Within SevenNet-0 (machine-learned potential), TlZnGd (P6_3/mmc) (+0.8% (0001) biaxial strain) is found to have a strain-induced change in total energy of 0.593 meV per atom and a mean in-plane stress σ∥ (positive = tensile) of 0.493 GPa.

Bi5SbSe6 (P3m1) (+4.5% shear, axes [1-100] and [0001]) was studied in PET-OMat-S+D3(BJ) (machine-learned potential), where its strain-induced change in total energy equals 5.383 meV per atom and its σ_shear equals 1.395 GPa.

ordered W0.8Mo0.2N (P-6m2) (uniaxially strained by +0.5% along [0001]) was studied in MACE-MPA-0 (machine-learned potential), where its strain-induced change in total energy equals 0.647 meV per atom and its stress along the uniaxial loading direction (positive for tension) equals 4.164 GPa.

Within DFT-PBE, SnSiO4 (P21) (+3% biaxial strain in the (001) plane, other dimensions held) is found to have a strain-induced change in total energy of 4.111 meV per atom and a mean in-plane stress σ∥ (positive = tensile) of 1.137 GPa.

ordered Sn0.25Ge0.75O2 (Immm) (uniaxial [010] strain of +1.6%, laterally clamped) was studied in rigid-ion Morse (force field), where its strain-induced change in total energy equals 3.667 meV per atom and its stress along the uniaxial loading direction (positive for tension) equals 7.123 GPa.

Sn3Ge2SiN8 (Pm) (-1% (001) biaxial strain) was studied in PET-OMat-S (machine-learned potential), where its strain-induced change in total energy equals 2.096 meV per atom and its mean in-plane stress σ∥ (positive = tensile) equals -2.349 GPa.

Within DFT (r2SCAN), berthierite (FeSb2S4) (Pnma) (-0.8% uniaxial strain along [100]) (remark: doubtful) is found to have a strain-induced change in total energy of 0.263 meV per atom and a stress along the uniaxial loading direction (positive for tension) of -0.509 GPa.

Within PET-OMAD-S (machine-learned potential), Co2PdSi6 (P-3m1) (-3% (10-10) biaxial strain) is found to have a strain-induced change in total energy of 17.05 meV per atom and a mean in-plane stress σ∥ (positive = tensile) of -6.476 GPa.